Calculated properties

Compound & Space group & Functional & off-diagonal fraction κ$_{OD}$/κ$_L$ at 300 K (BTE, r2SCAN) [%] & Lattice thermal conductivity anisotropy ratio κ$_{max}$/κ$_{min}$ at 300 K (BTE, r2SCAN) & κ$_{lat}$ along the lowest-conductivity axis (T = 300 K, BTE, r²SCAN) [W/(m·K)] & Average phonon linewidth-to-frequency ratio at 300 K from the Boltzmann transport equation with r2SCAN [%] & Lattice thermal conductivity (κ$_{xx}$ + κ$_{yy}$ + κ$_{zz}$)/3 at 300 K (r2SCAN, BTE) [W/(m·K)] & Mean phonon thermal conductivity κ$_{ph}$ at 300 K and 50 nm grain size calculated with the r2SCAN functional [W/(m·K)] \\
\hline
FeSi-type RuSi & P213 & Boltzmann equation in r²SCAN & 1.05 & 1.00 & 16.03 & 0.65 & 16.03 & 7.4 \\